## In4AsSb3 (P3m1), neutral In vacancy (site 1 of 4), 32-atom cell
r2SCAN meta-GGA results
N(E) within ~0.4 eV of EF: 0.317 states/eV per atom

## monoclinic Ba3Ga2Si4 (C2/m, no. 12), Cu replacing Ga, sublattice concentration 1/6
HSE06 hybrid DFT results
N(E) within ~0.4 eV of EF: 0.341 states/eV per atom

## tetragonal RuIr2NiAl4 (P4mm, no. 99)
TM results
N(E) within ~0.4 eV of EF: 0.261 states/eV per atom

## orthorhombic Ta2Au (Fmmm, no. 69), Zr replacing Ta, x_Zr = 12.5%
r²SCAN+SOC results
N(E) within ~0.4 eV of EF: 0.718 states/eV per atom